Computed values

At the r2SCAN-L level, SnSrP₂O₈ (C2/m, #12) shows an electron effective mass m* of 0.65 m0.